When the gas-phase reaction NH3 + cyclo[OSiH2OSiH2OSiH2] → NH2SiH2OSiH2OSiH2OH (second reactant: a molecular model of a siloxane ring of three Si; surface modeled: silica) is calculated with transition-state theory with Eckart tunneling on PW6B95-D3(BJ)//ωB97X-D3(BJ) (remark: not checked against measurements), the log10 of the rate constant in cm³ molecule⁻¹ s⁻¹ (100 °C, high-pressure limit) is -29.7, the log10 of the rate constant in cm³ molecule⁻¹ s⁻¹ (200 °C, high-pressure limit) is -26.1, the log10 of the rate constant in cm³ molecule⁻¹ s⁻¹ (300 °C, high-pressure limit) is -23.7 and the log10 of the rate constant in cm³ molecule⁻¹ s⁻¹ (400 °C, high-pressure limit) is -22.1.

We ran transition-state theory with Eckart tunneling on PW6B95-D3(BJ)//ωB97X-D3(BJ) on the gas-phase protolysis Rh(cod)Cp + HCOOH → Rh(HCOO)(cod) + CpH (cod: 1,5-cyclooctadiene) (remark: the same calculation in ωB97M-V missed its lab check on rates; part of the path wasn't followed, so the barrier may be higher) and found that its log10 of the rate constant in cm³ molecule⁻¹ s⁻¹ (100 °C, high-pressure limit) is -29.4, its log10 of the rate constant in cm³ molecule⁻¹ s⁻¹ (200 °C, high-pressure limit) is -26.5, its log10 of the rate constant in cm³ molecule⁻¹ s⁻¹ (300 °C, high-pressure limit) is -24.5 and its log10 of the rate constant in cm³ molecule⁻¹ s⁻¹ (400 °C, high-pressure limit) is -23.1.

We ran transition-state theory with Eckart tunneling on r2SCAN-D4//ωB97X-D3(BJ) on the gas-phase reaction MoCl5 + Si(NH2)4 → Mo(NH2)Cl4 + SiCl(NH2)3 (second reactant: a molecular model of an amino group; surface modeled: silicon nitride) (remark: not checked against measurements; a lower saddle may exist; overstated, as the saddle lies below the reactants) and found that its log10 of the rate constant in cm³ molecule⁻¹ s⁻¹ (100 °C, high-pressure limit) is -16.9, its log10 of the rate constant in cm³ molecule⁻¹ s⁻¹ (200 °C, high-pressure limit) is -16.7, its log10 of the rate constant in cm³ molecule⁻¹ s⁻¹ (300 °C, high-pressure limit) is -16.6 and its log10 of the rate constant in cm³ molecule⁻¹ s⁻¹ (400 °C, high-pressure limit) is -16.5.

We ran transition-state theory with Eckart tunneling on r2SCAN-D4//ωB97X-D3(BJ) on the ligand-exchange pathway from TaF5 + SiH2Cl2 to TaHF4 + SiHCl2F in the gas phase (remark: not checked against measurements) and found that its log10 of the rate constant in cm³ molecule⁻¹ s⁻¹ (100 °C, high-pressure limit) is -23.3, its log10 of the rate constant in cm³ molecule⁻¹ s⁻¹ (200 °C, high-pressure limit) is -21.5, its log10 of the rate constant in cm³ molecule⁻¹ s⁻¹ (300 °C, high-pressure limit) is -20.3 and its log10 of the rate constant in cm³ molecule⁻¹ s⁻¹ (400 °C, high-pressure limit) is -19.5.

When the gas-phase addition reaction of RuO4 with H2 giving RuO2(OH)2 is calculated with transition-state theory with Eckart tunneling on ωB97M-V//ωB97X-D3(BJ) (remark: not checked against measurements; may be far slower at low pressure), the log10 of the rate constant in cm³ molecule⁻¹ s⁻¹ (100 °C, high-pressure limit) is -19.4, the log10 of the rate constant in cm³ molecule⁻¹ s⁻¹ (200 °C, high-pressure limit) is -17.8, the log10 of the rate constant in cm³ molecule⁻¹ s⁻¹ (300 °C, high-pressure limit) is -16.7 and the log10 of the rate constant in cm³ molecule⁻¹ s⁻¹ (400 °C, high-pressure limit) is -15.9.

We ran transition-state theory with Eckart tunneling on PBE0-D3(BJ)//ωB97X-D3(BJ) on the gas-phase reaction SiCl3(CH2CH2CH3) + Si(NH2)4 → SiCl2(NH2)(CH2CH2CH3) + SiCl(NH2)3 (second reactant: a molecular model of an amino group; surface modeled: silicon nitride) (remark: not checked against measurements; part of the path wasn't followed, so the barrier may be higher; another path may be far faster) and found that its log10 of the rate constant in cm³ molecule⁻¹ s⁻¹ (100 °C, high-pressure limit) is -25.1, its log10 of the rate constant in cm³ molecule⁻¹ s⁻¹ (200 °C, high-pressure limit) is -23.2, its log10 of the rate constant in cm³ molecule⁻¹ s⁻¹ (300 °C, high-pressure limit) is -21.9 and its log10 of the rate constant in cm³ molecule⁻¹ s⁻¹ (400 °C, high-pressure limit) is -21.0.

We ran transition-state theory with Eckart tunneling on PW6B95-D3(BJ)//ωB97X-D3(BJ) on the gas-phase reaction NH3 + Si(OH)3(Si(OH)3) → SiH(OH)3 + Si(OH)3(NH2) (second reactant: a molecular model of an oxygen vacancy, which is an Si-Si bond; surface modeled: silica) (remark: not checked against measurements; another of the model's groups binds in the highest saddle, which may lie too low; one step's saddle wasn't found in DFT) and found that its log10 of the rate constant in cm³ molecule⁻¹ s⁻¹ (100 °C, high-pressure limit) is -26.3, its log10 of the rate constant in cm³ molecule⁻¹ s⁻¹ (200 °C, high-pressure limit) is -23.8, its log10 of the rate constant in cm³ molecule⁻¹ s⁻¹ (300 °C, high-pressure limit) is -22.1 and its log10 of the rate constant in cm³ molecule⁻¹ s⁻¹ (400 °C, high-pressure limit) is -21.0.

When the ligand-exchange pathway from SiH2I2 + BH3 to SiH3I + BH2I in the gas phase is calculated with transition-state theory with Eckart tunneling on CCSD(T)//ωB97X-D3(BJ) (remark: not checked against measurements; its basis overbinds saddles with such heavy atoms, so the barrier is probably too low), the log10 of the rate constant in cm³ molecule⁻¹ s⁻¹ (100 °C, high-pressure limit) is -20.3, the log10 of the rate constant in cm³ molecule⁻¹ s⁻¹ (200 °C, high-pressure limit) is -18.8, the log10 of the rate constant in cm³ molecule⁻¹ s⁻¹ (300 °C, high-pressure limit) is -17.8 and the log10 of the rate constant in cm³ molecule⁻¹ s⁻¹ (400 °C, high-pressure limit) is -17.1.

We ran transition-state theory with Eckart tunneling on PW6B95-D3(BJ)//ωB97X-D3(BJ) on the homogeneous gas-phase silylation step CuCl + SiH2Cl2 → Cu(SiHCl2) + HCl (remark: not checked against measurements) and found that its log10 of the rate constant in cm³ molecule⁻¹ s⁻¹ (100 °C, high-pressure limit) is -24.4, its log10 of the rate constant in cm³ molecule⁻¹ s⁻¹ (200 °C, high-pressure limit) is -21.9, its log10 of the rate constant in cm³ molecule⁻¹ s⁻¹ (300 °C, high-pressure limit) is -20.3 and its log10 of the rate constant in cm³ molecule⁻¹ s⁻¹ (400 °C, high-pressure limit) is -19.2.

When the gas-phase protolysis Ru(C2H5)Cp(CO)2 + HCOOH → Ru(C2H5)(HCOO)(CO)2 + CpH is calculated with transition-state theory with Eckart tunneling on r2SCAN-D4//ωB97X-D3(BJ) (ωB97X-V for some structures) (remark: the same calculation in ωB97M-V missed its lab check on rates), the log10 of the rate constant in cm³ molecule⁻¹ s⁻¹ (100 °C, high-pressure limit) is -28.4, the log10 of the rate constant in cm³ molecule⁻¹ s⁻¹ (200 °C, high-pressure limit) is -25.6, the log10 of the rate constant in cm³ molecule⁻¹ s⁻¹ (300 °C, high-pressure limit) is -23.8 and the log10 of the rate constant in cm³ molecule⁻¹ s⁻¹ (400 °C, high-pressure limit) is -22.4.

When the gas-phase ligand exchange IrCl(CO)3 + Zn(C2H5)2 → Ir(C2H5)(CO)3 + Zn(C2H5)Cl is calculated with transition-state theory with Eckart tunneling on PBE0-D3(BJ)//ωB97X-D3(BJ) (remark: not checked against measurements; overstated, as the saddle lies below the reactants), the log10 of the rate constant in cm³ molecule⁻¹ s⁻¹ (100 °C, high-pressure limit) is -14.2, the log10 of the rate constant in cm³ molecule⁻¹ s⁻¹ (200 °C, high-pressure limit) is -14.6, the log10 of the rate constant in cm³ molecule⁻¹ s⁻¹ (300 °C, high-pressure limit) is -14.8 and the log10 of the rate constant in cm³ molecule⁻¹ s⁻¹ (400 °C, high-pressure limit) is -15.0.

We ran transition-state theory with Eckart tunneling on PW6B95-D3(BJ)//ωB97X-D3(BJ) on the gas-phase reaction Hf(N(CH3)2)4 + Si(NH2)4 → Hf(NHSi(NH2)3)(N(CH3)2)3 + HN(CH3)2 (second reactant: a molecular model of an amino group; surface modeled: silicon nitride) (remark: not checked against measurements; another of the model's groups binds in the highest saddle, which may lie too low; overstated, as the saddle lies below the reactants) and found that its log10 of the rate constant in cm³ molecule⁻¹ s⁻¹ (100 °C, high-pressure limit) is -13.3, its log10 of the rate constant in cm³ molecule⁻¹ s⁻¹ (200 °C, high-pressure limit) is -14.0, its log10 of the rate constant in cm³ molecule⁻¹ s⁻¹ (300 °C, high-pressure limit) is -14.4 and its log10 of the rate constant in cm³ molecule⁻¹ s⁻¹ (400 °C, high-pressure limit) is -14.6.

We ran transition-state theory with Eckart tunneling on ωB97M-V//ωB97X-D3(BJ) on the gas-phase ligand exchange BCl3 + Al(N(CH3)2)3 → BCl2N(CH3)2 + Al(N(CH3)2)2Cl (remark: not checked against measurements; in ωB97M-V at 300 °C it's limited by collisions, so only an upper bound; overstated, as the saddle lies below the reactants; the pair may be trapped as a complex) and found that its log10 of the rate constant in cm³ molecule⁻¹ s⁻¹ (100 °C, high-pressure limit) is -9.6, its log10 of the rate constant in cm³ molecule⁻¹ s⁻¹ (200 °C, high-pressure limit) is -9.5, its log10 of the rate constant in cm³ molecule⁻¹ s⁻¹ (300 °C, high-pressure limit) is -9.5 and its log10 of the rate constant in cm³ molecule⁻¹ s⁻¹ (400 °C, high-pressure limit) is -9.4.

When the ligand-exchange pathway from IrF6 + Al(C2H5)3 to Ir(C2H5)F5 + Al(C2H5)2F in the gas phase is calculated with transition-state theory with Eckart tunneling on PBE0-D3(BJ)//ωB97X-D3(BJ) (remark: not checked against measurements; in ωB97M-V at 300 °C it's limited by collisions, so only an upper bound; overstated, as the saddle lies below the reactants; the pair may be trapped as a complex; strong spin-orbit coupling is left out), the log10 of the rate constant in cm³ molecule⁻¹ s⁻¹ (100 °C, high-pressure limit) is -9.6, the log10 of the rate constant in cm³ molecule⁻¹ s⁻¹ (200 °C, high-pressure limit) is -9.6, the log10 of the rate constant in cm³ molecule⁻¹ s⁻¹ (300 °C, high-pressure limit) is -9.5 and the log10 of the rate constant in cm³ molecule⁻¹ s⁻¹ (400 °C, high-pressure limit) is -9.5.

When the insertion SiHCl3(g) + SiH2(g) → SiH2ClSiHCl2(g) is calculated with transition-state theory with Eckart tunneling on PW6B95-D3(BJ)//ωB97X-D3(BJ) (remark: the same calculation in ωB97M-V missed its lab check on rates; overstated, as the saddle lies below the reactants; may be far slower at low pressure), the log10 of the rate constant in cm³ molecule⁻¹ s⁻¹ (100 °C, high-pressure limit) is -9.8, the log10 of the rate constant in cm³ molecule⁻¹ s⁻¹ (200 °C, high-pressure limit) is -10.4, the log10 of the rate constant in cm³ molecule⁻¹ s⁻¹ (300 °C, high-pressure limit) is -10.8 and the log10 of the rate constant in cm³ molecule⁻¹ s⁻¹ (400 °C, high-pressure limit) is -11.2.

We ran transition-state theory with Eckart tunneling on r2SCAN-D4//ωB97X-D3(BJ) on the gas-phase reaction Si(CH3)3(NHSi(CH3)3) + Si(NH2)4 → Si(CH3)3(NH2) + Si(CH3)3(NHSi(NH2)3) (second reactant: a molecular model of an amino group; surface modeled: silicon nitride) (remark: not checked against measurements; part of the path wasn't followed, so the barrier may be higher) and found that its log10 of the rate constant in cm³ molecule⁻¹ s⁻¹ (100 °C, high-pressure limit) is -35.4, its log10 of the rate constant in cm³ molecule⁻¹ s⁻¹ (200 °C, high-pressure limit) is -31.6, its log10 of the rate constant in cm³ molecule⁻¹ s⁻¹ (300 °C, high-pressure limit) is -29.1 and its log10 of the rate constant in cm³ molecule⁻¹ s⁻¹ (400 °C, high-pressure limit) is -27.3.

When the gas-phase addition reaction of OsO4 with SiH4 giving OsH(O)3(SiH3O) is calculated with transition-state theory with Eckart tunneling on ωB97M-V//ωB97X-D3(BJ) (remark: not checked against measurements; may be far slower at low pressure), the log10 of the rate constant in cm³ molecule⁻¹ s⁻¹ (100 °C, high-pressure limit) is -32.2, the log10 of the rate constant in cm³ molecule⁻¹ s⁻¹ (200 °C, high-pressure limit) is -28.0, the log10 of the rate constant in cm³ molecule⁻¹ s⁻¹ (300 °C, high-pressure limit) is -25.2 and the log10 of the rate constant in cm³ molecule⁻¹ s⁻¹ (400 °C, high-pressure limit) is -23.2.

When the gas-phase ligand exchange Ru(Me-amd)2(CO)2 + Al(CH3)3 → Ru(Me-amd)(CH3)(CO)2 + Al(Me-amd)(CH3)2 (Me-amd: N,N'-dimethylacetamidinate) is calculated with transition-state theory with Eckart tunneling on PW6B95-D3(BJ)//ωB97X-D3(BJ) (remark: not checked against measurements; overstated, as the saddle lies below the reactants), the log10 of the rate constant in cm³ molecule⁻¹ s⁻¹ (100 °C, high-pressure limit) is -14.2, the log10 of the rate constant in cm³ molecule⁻¹ s⁻¹ (200 °C, high-pressure limit) is -14.7, the log10 of the rate constant in cm³ molecule⁻¹ s⁻¹ (300 °C, high-pressure limit) is -15.0 and the log10 of the rate constant in cm³ molecule⁻¹ s⁻¹ (400 °C, high-pressure limit) is -15.2.

When the bimolecular oxidative-addition reaction between W(CO)5(g) and NH3(g) producing WH(NH2)(CO)5(g) is calculated with transition-state theory with Eckart tunneling on PW6B95-D3(BJ)//ωB97X-D3(BJ) (remark: the same calculation in ωB97M-V missed its lab check on rates; may be far slower at low pressure; the pair may be trapped as a complex), the log10 of the rate constant in cm³ molecule⁻¹ s⁻¹ (100 °C, high-pressure limit) is -25.6, the log10 of the rate constant in cm³ molecule⁻¹ s⁻¹ (200 °C, high-pressure limit) is -22.9, the log10 of the rate constant in cm³ molecule⁻¹ s⁻¹ (300 °C, high-pressure limit) is -21.1 and the log10 of the rate constant in cm³ molecule⁻¹ s⁻¹ (400 °C, high-pressure limit) is -19.8.

When the homogeneous gas-phase silylation step GaF3 + SiH4 → Ga(SiH3)F2 + HF is calculated with transition-state theory with Eckart tunneling on r2SCAN-D4//ωB97X-D3(BJ) (remark: not checked against measurements), the log10 of the rate constant in cm³ molecule⁻¹ s⁻¹ (100 °C, high-pressure limit) is -24.6, the log10 of the rate constant in cm³ molecule⁻¹ s⁻¹ (200 °C, high-pressure limit) is -22.0, the log10 of the rate constant in cm³ molecule⁻¹ s⁻¹ (300 °C, high-pressure limit) is -20.3 and the log10 of the rate constant in cm³ molecule⁻¹ s⁻¹ (400 °C, high-pressure limit) is -19.0.

When the gas-phase ligand exchange RhCp(CO)2 + AlH3 → RhH(CO)2 + AlH2Cp is calculated with transition-state theory with Eckart tunneling on PBE0-D3(BJ)//ωB97X-D3(BJ) (remark: not checked against measurements; in ωB97M-V at 300 °C it's limited by the products' separation, so only an upper bound; part of the path wasn't followed, so the barrier may be higher; overstated, as the saddle lies below the reactants), the log10 of the rate constant in cm³ molecule⁻¹ s⁻¹ (100 °C, high-pressure limit) is -19.3, the log10 of the rate constant in cm³ molecule⁻¹ s⁻¹ (200 °C, high-pressure limit) is -16.7, the log10 of the rate constant in cm³ molecule⁻¹ s⁻¹ (300 °C, high-pressure limit) is -15.0 and the log10 of the rate constant in cm³ molecule⁻¹ s⁻¹ (400 °C, high-pressure limit) is -14.0.

When the gas-phase reaction MoOF4 + cyclo[NHSiH2NHSiH2] → Mo(cyclo[NSiH2NHSiH2])(OH)F4 (second reactant: a molecular model of a silazane ring of two Si; surface modeled: silicon nitride) is calculated with transition-state theory with Eckart tunneling on CCSD(T)//ωB97X-D3(BJ) (remark: not checked against measurements; a structure keeps a stray imaginary mode; its basis overbinds saddles with such heavy atoms, so the barrier is probably too low), the log10 of the rate constant in cm³ molecule⁻¹ s⁻¹ (100 °C, high-pressure limit) is -34.1, the log10 of the rate constant in cm³ molecule⁻¹ s⁻¹ (200 °C, high-pressure limit) is -30.2, the log10 of the rate constant in cm³ molecule⁻¹ s⁻¹ (300 °C, high-pressure limit) is -27.5 and the log10 of the rate constant in cm³ molecule⁻¹ s⁻¹ (400 °C, high-pressure limit) is -25.6.

We ran transition-state theory with Eckart tunneling on ωB97M-V//ωB97X-D3(BJ) on the gas-phase ligand exchange Pt(CH3)2(cod) + SiH2Cl2 → Pt(CH3)(cod)Cl + SiH2ClCH3 (cod: 1,5-cyclooctadiene) (remark: not checked against measurements; part of the path wasn't followed, so the barrier may be higher) and found that its log10 of the rate constant in cm³ molecule⁻¹ s⁻¹ (100 °C, high-pressure limit) is -32.3, its log10 of the rate constant in cm³ molecule⁻¹ s⁻¹ (200 °C, high-pressure limit) is -28.9, its log10 of the rate constant in cm³ molecule⁻¹ s⁻¹ (300 °C, high-pressure limit) is -26.7 and its log10 of the rate constant in cm³ molecule⁻¹ s⁻¹ (400 °C, high-pressure limit) is -25.1.

When the homogeneous gas-phase protolytic reaction between WCl5 and CH3OH producing W(CH3O)Cl4 and HCl is calculated with transition-state theory with Eckart tunneling on ωB97M-V//ωB97X-D3(BJ) (remark: this method missed its lab check on rates; overstated, as the saddle lies below the reactants; strong spin-orbit coupling is left out), the log10 of the rate constant in cm³ molecule⁻¹ s⁻¹ (100 °C, high-pressure limit) is -12.9, the log10 of the rate constant in cm³ molecule⁻¹ s⁻¹ (200 °C, high-pressure limit) is -13.1, the log10 of the rate constant in cm³ molecule⁻¹ s⁻¹ (300 °C, high-pressure limit) is -13.2 and the log10 of the rate constant in cm³ molecule⁻¹ s⁻¹ (400 °C, high-pressure limit) is -13.2.